Relaxed structures from a DFT study of Na on Cu's site next to interstitial H in Cu2O (Pn-3m)

They can include metastable forms and reference structures, such as a clean host or a free molecule. Learned potentials proposed many of the starting structures, and made any amorphous part.

A periodic cell (Cu79HNaO40, net moment 1 μB), relaxed in HSEsol:
121
Lattice="-8.4545 4.2272 8.4545 8.4545 -8.4545 4.2272 8.4545 4.2272 8.4545" pbc="T T T"
Cu 1.031 -1.111 1.089
O 2.132 -2.133 2.127
Cu 3.164 -1.068 3.192
Cu 1.056 1.047 3.169
O 4.229 -4.196 4.215
O 0.024 -0.015 4.239
O 4.196 -0.005 4.261
Cu 7.46 -3.16 5.224
Cu 7.371 -7.415 5.294
Cu 5.296 -5.253 5.255
Cu 3.176 -3.157 5.291
Cu 1.072 -1.071 5.302
Cu 5.287 -1.058 5.278
Cu -1.039 1.032 5.296
Cu 3.146 1.056 5.316
O 6.358 -6.296 6.315
O 6.39 -2.114 6.281
O -2.111 2.075 6.349
O 6.276 2.051 6.343
O 2.126 -2.118 6.37
O 2.097 2.123 6.368
Cu 5.347 -3.18 7.333
Cu 7.426 -5.264 7.379
Cu 1.037 -3.189 7.388
Cu 9.516 -3.155 7.394
Cu -1.058 -1.072 7.406
Cu 7.397 -1.061 7.383
Cu 3.165 -1.05 7.434
Cu -3.166 1.03 7.415
Cu 5.216 1.038 7.439
Cu 1.024 1.064 7.396
Cu -5.311 3.146 7.406
Cu 7.32 3.092 7.422
Cu -1.073 3.172 7.37
Cu 3.155 3.182 7.416
O 4.328 -4.285 8.365
O -0.014 -0.007 8.449
O -4.242 4.218 8.446
O 8.475 -4.221 8.452
O 4.152 0.031 8.538
O 8.417 -0.01 8.475
O 8.365 4.122 8.513
Cu 3.111 -3.384 9.372
Cu 5.329 -5.322 9.485
Cu 9.516 -5.279 9.518
Cu 7.391 -3.172 9.489
Cu 11.63 -3.174 9.506
Cu 1.02 -1.174 9.476
Cu 9.507 -1.052 9.509
Cu 5.295 -1.049 9.465
Cu -1.071 1.062 9.485
Cu 7.365 1.057 9.525
Cu -3.175 3.168 9.502
Cu 5.26 3.193 9.519
Cu 1.04 3.33 9.488
Cu 3.067 1.138 9.58
H 1.849 0.048 10.324
O 1.928 -2.486 10.379
O 6.302 -2.135 10.535
O 10.593 -2.09 10.549
O -2.102 2.125 10.553
O 6.331 2.148 10.567
O 2.131 2.399 10.597
Cu 0.92 -3.405 11.544
Cu 1.117 1.138 11.533
Cu 5.325 -3.256 11.601
Cu 13.747 -3.166 11.626
Cu 9.502 -3.128 11.581
Na 3.149 -1.23 11.614
Cu -1.021 -1.053 11.628
Cu 7.362 -1.068 11.589
Cu 11.638 -1.035 11.614
Cu 9.507 1.045 11.618
Cu -3.158 1.072 11.612
Cu -1.044 3.178 11.607
Cu 7.405 3.177 11.633
Cu -3.209 5.263 11.642
Cu 1.04 5.323 11.617
Cu 5.338 5.343 11.643
Cu 5.324 1.139 11.704
Cu 3.228 3.351 11.68
O 8.409 -4.167 12.609
O 0.081 0.028 12.62
O 8.424 -0.009 12.642
O 12.672 -4.204 12.679
O -0.006 4.247 12.666
O 4.311 0.113 12.785
O 4.326 4.317 12.765
Cu 7.355 -3.156 13.704
Cu 11.615 -3.133 13.72
Cu 9.488 -1.041 13.708
Cu 7.401 1.042 13.739
Cu 1.052 3.196 13.721
Cu -1.088 5.264 13.734
Cu 3.154 -3.252 13.795
Cu 1.015 -1.047 13.764
Cu 5.319 -0.982 13.806
Cu 3.232 1.142 13.798
Cu 5.336 3.191 13.793
Cu 3.19 5.316 13.786
O 6.301 -2.154 14.803
O 2.093 -2.128 14.772
O 10.543 -2.086 14.769
O 6.355 2.079 14.827
O 2.093 2.155 14.801
O 2.067 6.323 14.811
Cu 3.146 -1.075 15.845
Cu 7.363 -1.093 15.839
Cu 11.66 -1.071 15.793
Cu 5.284 1.031 15.879
Cu 3.166 3.179 15.869
Cu 1.02 5.264 15.868
O 4.205 -0.03 16.913
O 8.42 -0.034 16.874
O 4.24 4.204 16.934
Cu 9.462 -1.108 17.94
Cu 7.387 1.034 17.949
Cu 5.246 -1.093 17.973
Cu 5.303 3.151 17.986
Cu 3.183 5.266 17.978
O 6.372 2.106 19.039
